Simulation summary

Calculations on Mn2O3F (space group Amm2, no. 38) with r2SCAN+rVV10 yield a density of 4.86 g cm⁻³ and an E_coh per atom of 4.99 eV/atom. Calculations on europium magnesium technetium hydride (EuMgTcH6) (space group F-43m, no. 216) with r2SCAN yield a net magnetization of 0.67 Bohr magnetons per atom.